First-principles data

We ran r²SCAN+U on manganese hafnium oxide (MnHfO₃) (R-3) and found that its stiffness matrix element C15 is -3.4 GPa.